First-principles data

free-standing (100) slab of polar orthorhombic (Pca21) ZrO2 with 6 cation layers, c-polar, 1×2 surface cell (51 Å²), clean faces, 1 Ta_Zr + 1 N_O, both at the second cation layer by r2SCAN+rVV10 (remark: not checked against measurements; the doped film is only metastable) → ⟨ECoN⟩ of Ta 5.4, average bond length around tantalum 1.994 angstrom, mean net atomic charge of Ta from Bader analysis 2.85 e, average number of cations bonded to N 4, average bond length around nitrogen 2.190 angstrom, mean net atomic charge of N from Bader analysis -1.63 e